amorphous phase of In-Ga-Zn-O with 2:1:1 cation stoichiometry, O atom (bonded to 2 In and 1 Zn; 2.65 Å from the defect) at interstitial H (charge -1; as H on metal; nearest metals Zn at 1.7 Å, Zn at 1.7 Å, In at 2.5 Å, Ga at 3.0 Å and Zn at 3.2 Å) / LAK on r²SCAN geometries (remark: such values missed their lab check; a learned potential made the glass; usually not the lowest form at this charge) / ¹⁷O quadrupolar coupling constant C_Q 2.67 MHz
amorphous In-Ga-Zn oxide (In:Ga:Zn = 5:1:3), O atom (bonded to 3 In and 1 Zn at 2.01 to 2.32 Å), defect-free, quenched sample 2 / HSE06 on r²SCAN geometries (remark: such values missed their lab check; a learned potential made the glass) / ¹⁷O quadrupolar coupling constant C_Q -1.43 MHz
amorphous In-Ga-Zn oxide (In:Ga:Zn = 3:1:2), O atom (bonded to 3 In and 1 Ga at 1.89 to 2.37 Å), defect-free, quenched sample 7 / r2SCAN (remark: such values missed their lab check; a learned potential made the glass) / ¹⁷O quadrupolar coupling constant C_Q 4.64 MHz / electric field gradient asymmetry parameter 0.11
low-density non-crystalline InGaZnO₄ (mass density 4.75 g/cm³), O atom (bonded to 1 Ga and 2 Zn; 3.28 Å from the defect) at an O vacancy holding one H (charge -1; as H on metal; the missing O was bonded to 2 In and 1 Ga; nearest metals Ga at 1.8 Å, In at 2.2 Å, Zn at 2.7 Å, Ga at 3.0 Å and In at 3.2 Å) / r2SCAN (remark: such values missed their lab check; a learned potential made the glass; it may ionize in a larger cell; metals trap two of the electrons, and in HSE06 such forms are almost never as stable as charge +1; the sign means little, as η is near 1) / ¹⁷O quadrupolar coupling constant C_Q -4.66 MHz / electric field gradient asymmetry parameter 0.93
amorphous In-Ga-Zn oxide (In:Ga:Zn = 4:1:1), O atom (bonded to 3 In; 3.96 Å from the defect) at an O vacancy holding one H (charge -1; as H on metal; the missing O was bonded to 4 In; nearest metals In at 1.8 Å, In at 2.0 Å, In at 2.6 Å, In at 2.8 Å and In at 3.4 Å) / LAK on r²SCAN geometries (remark: such values missed their lab check; a learned potential made the glass; it may ionize in a larger cell; metals trap two of the electrons, and in HSE06 such forms are almost never as stable as charge +1) / ¹⁷O quadrupolar coupling constant C_Q 3.90 MHz
amorphous In-Zn oxide (In:Zn = 1:1), O atom (bonded to 3 In and 1 Zn; 3.13 Å from the defect) (the lower in coupling of 2 such) at an O vacancy (charge 0; the missing O was bonded to 2 In and 3 Zn; nearest metals Zn at 1.7 Å, In at 2.0 Å, Zn at 2.2 Å, Zn at 2.6 Å and In at 2.6 Å) / HSE06 on r²SCAN geometries (remark: such values missed their lab check; a learned potential made the glass) / ¹⁷O quadrupolar coupling constant C_Q -1.91 MHz
amorphous phase of In-Ga-Zn-O with 2:3:1 cation stoichiometry, O atom (bonded to 1 In, 1 Ga and 1 Zn; 2.97 Å from the defect) at an O vacancy (charge 0; the missing O was bonded to 2 In, 1 Ga and 1 Zn; nearest metals Ga at 1.6 Å, In at 1.7 Å, Zn at 2.1 Å, In at 2.5 Å and In at 3.5 Å) / r2SCAN (remark: such values missed their lab check; a learned potential made the glass) / ¹⁷O quadrupolar coupling constant C_Q 4.93 MHz / electric field gradient asymmetry parameter 0.56
amorphous In-Ga-Zn oxide (In:Ga:Zn = 1:1:2), O atom (bonded to 1 In, 1 Ga and 1 Zn; 2.96 Å from the defect) at an O vacancy (charge +2; the missing O was bonded to 1 In and 2 Ga; nearest metals In at 2.2 Å, Ga at 3.0 Å, Ga at 3.0 Å, Zn at 3.1 Å and Ga at 3.4 Å) / r2SCAN (remark: such values missed their lab check; a learned potential made the glass) / ¹⁷O quadrupolar coupling constant C_Q 4.87 MHz / electric field gradient asymmetry parameter 0.68
amorphous phase of In-Ga-Zn-O with 4:2:3 cation stoichiometry, O atom (bonded to 1 In, 1 Ga and 1 Zn; 3.19 Å from the defect) at an O vacancy (charge 0; the missing O was bonded to 3 In and 1 Zn; nearest metals In at 1.9 Å, In at 2.2 Å, Zn at 2.3 Å, In at 2.3 Å and Zn at 3.2 Å) / LAK on r²SCAN geometries (remark: such values missed their lab check; a learned potential made the glass; it may ionize in a larger cell) / ¹⁷O quadrupolar coupling constant C_Q 4.76 MHz
amorphous phase of In-Ga-Zn-O with 2:1:2 cation stoichiometry, O atom (bonded to 2 In and 2 Zn at 2.07 to 2.10 Å), quenched structure 2, no defects / LAK on r²SCAN geometries (remark: such values missed their lab check; a learned potential made the glass) / ¹⁷O quadrupolar coupling constant C_Q -1.67 MHz
amorphous phase of In-Ga-Zn-O with 5:1:6 cation stoichiometry, O atom (bonded to 1 In and 3 Zn; 3.80 Å from the defect) at an O vacancy (charge 0; the missing O was bonded to 1 In, 1 Ga and 2 Zn; nearest metals Ga at 1.5 Å, In at 2.0 Å, Zn at 2.1 Å, Zn at 2.8 Å and Zn at 2.9 Å) / r2SCAN (remark: such values missed their lab check; a learned potential made the glass) / ¹⁷O quadrupolar coupling constant C_Q -4.70 MHz / electric field gradient asymmetry parameter 0.63
amorphous phase of In-Ga-Zn-O with 3:1:1 cation stoichiometry, O atom (bonded to 2 In, 1 Ga and 1 Zn; 3.30 Å from the defect) at interstitial H (charge +1; as a hydroxyl; nearest metals Zn at 2.5 Å, In at 2.7 Å, Zn at 2.7 Å, In at 2.8 Å and Zn at 2.8 Å) / LAK on r²SCAN geometries (remark: such values missed their lab check; a learned potential made the glass) / ¹⁷O quadrupolar coupling constant C_Q -1.49 MHz
amorphous phase of In-Ga-Zn-O with 2:2:1 cation stoichiometry, O atom (bonded to 1 In, 2 Ga and 1 Zn; to 1 In and 2 Ga without the defect; 2.98 Å from the defect) at interstitial H (charge -1; as H on metal; nearest metals Zn at 1.8 Å, In at 1.8 Å, Ga at 2.5 Å, Ga at 3.1 Å and In at 3.2 Å) / LAK on r²SCAN geometries (remark: such values missed their lab check; a learned potential made the glass; usually not the lowest form at this charge; the sign means little, as η is near 1) / ¹⁷O quadrupolar coupling constant C_Q -2.72 MHz
amorphous InGaO_x (In/Ga = 1/1), O atom (bonded to 3 In and 1 Ga; 3.61 Å from the defect) at interstitial H (charge +1; as a hydroxyl; nearest metals Ga at 2.4 Å, In at 2.6 Å, In at 2.6 Å, In at 2.9 Å and In at 3.2 Å) / r2SCAN (remark: such values missed their lab check; a learned potential made the glass) / ¹⁷O quadrupolar coupling constant C_Q 1.65 MHz / electric field gradient asymmetry parameter 0.78
amorphous phase of In-Ga-Zn-O with 1:3:2 cation stoichiometry, O atom (bonded to 2 In, 1 Ga and 1 Zn at 1.85 to 2.32 Å), quenched structure 7, no defects / HSE06 on r²SCAN geometries (remark: such values missed their lab check; a learned potential made the glass) / ¹⁷O quadrupolar coupling constant C_Q -2.90 MHz
amorphous GaZnO_x (Ga/Zn = 5/1), O atom (bonded to 2 Ga and 1 Zn; 2.57 Å from the defect) at an O vacancy holding two H (charge +2; as one H on metal and a hydroxyl; the missing O was bonded to 3 Ga; nearest metals Ga at 1.8 Å, Ga at 1.9 Å, Ga at 2.2 Å, Ga at 3.4 Å and Ga at 3.7 Å) / HSE06 on r²SCAN geometries (remark: such values missed their lab check; a learned potential made the glass) / ¹⁷O quadrupolar coupling constant C_Q 4.83 MHz